First-principles data

r²SCAN run on amorphous InGaZnO4 of low density (5.24 g/cm³), O atom (bonded to 3 In and 1 Ga; 3.11 Å from the defect) at an O vacancy holding one H (charge +1; as H on metal; the missing O was bonded to 2 In and 1 Ga; nearest metals In at 2.0 Å, Ga at 2.0 Å, In at 2.1 Å, Ga at 3.0 Å and In at 3.5 Å) (remark: such values missed their lab check; a learned potential made the glass) finished: ¹⁷O NMR quadrupolar coupling parameter C_Q = 3.68 MHz, electric field gradient asymmetry parameter = 0.71